Simulation summary

indium gallium zinc oxide (space group P2/m, No. 10), gallium-site osmium (Os(Ga)), Ga and Zn ordered in rows, charge +3, spin 1, about Cs symmetry, nucleus: Zn with 4 O at 1.91 to 2.10 Å, 3.32 Å from the atom with the most spin, mean of 2 alike
functional: DD-PBE0 on HSE06 geometries
quadrupole coupling constant of ⁶⁷Zn: 19.8 MHz
N↑ − N↓ in the atom's Voronoi cell: 0.005 electrons

α-cristobalite SiO2(101) with 4.9 single silanols per nm², band of the bend of CH bonded to two C and Hf (the 6th highest in wavenumber of 6 such; 3 modes per cell) at the reacting site after the step O-H* + HfCp(NMe2)3 → O-Hf(C5H5)(NMe2)2* + HNMe2, 1.6 nm² cell
functional: r2SCAN+rVV10
remark: such values missed their lab check in r2SCAN+rVV10; the product may have lower forms
harmonic band position averaged over modes with intensities as weights: 818 1/cm
harmonic wavenumber after deuteration (H → D): 635 1/cm